Simulation summary

- bare monoclinic HfO2(-111), I atom (in I3Ti; bonded to Ti) of reacted TiI4 (split into I3Ti (on Hf and O) and I (on Hf)), coverage 0.76 per nm²: r²SCAN ΔSCF on r²SCAN+rVV10 geometries (remark: its lab check passed, but had no case like this; other products may be lower) core-level I 3d5/2 binding energy (from the vacuum level of the adsorbate-free surface, calibrated to one measured line) 624.13 eV
- a shorted capacitor of tetragonal (P4mm) KNbO3 (001) between TiN(001) electrodes, 16 cation planes thick, ending in NbO2 below and KO above, rock-salt TiN strained to fit the film, started as one domain, polarized away from the top interface, planes counted from the interface that the polarization points away from: r²SCAN+rVV10 (remark: not checked against measurements; the electrode is strained by up to 6.0%) density of states at the Fermi level in cation plane 13 0.0047 per eV per cation, density of states at the Fermi level in cation plane 14 0.36 per eV per cation, density of states at the Fermi level in cation plane 15 0.0048 per eV per cation, density of states at the Fermi level in cation plane 16 0.17 per eV per cation
- a-In-Ga-O (cation ratio In:Ga = 2:1), O atom (bonded to 3 In; 3.85 Å from the defect) at interstitial H (charge -1; as a hydroxyl; nearest metals Ga at 2.4 Å, In at 2.6 Å, Ga at 2.8 Å, In at 3.0 Å and In at 3.1 Å): HSE06 on r²SCAN geometries (remark: such values missed their lab check; a learned potential made the glass; metals trap two of the electrons, and in HSE06 such forms are almost never as stable as charge +1) quadrupole coupling C_Q of ¹⁷O 5.75 MHz
- pristine β-Ga2O3(010), reaction GaCl3(NMe3)* + NMe3(g) → GaCl3(NMe3)2* at a top Ga atom (originally bonded to 3 O), 1.37 nm² supercell: RPBE//r²SCAN+rVV10 (remark: not checked against measurements; a state may be metastable; the surface is metastable, as it has a lower form) reaction energy of the ligand's uptake 1.18 eV